{"compound": "bare Cu(111) slab", "system": "HfCl4 adsorbed on a full inhibitor layer of octylphosphonic acid (bound by OctPO3H2 → PC8H18O3* + ½ H2; 5.4 per nm²), less one molecule per cell,, 1.48 nm² cell", "method": "transition-state theory on optB88-vdW//r2SCAN+rVV10", "remark": "not checked against measurements; the reference layer relaxed to a lower form; with estimated vibrations", "log10 of the rate constant of molecular desorption in s⁻¹ (150 °C)": 12.3}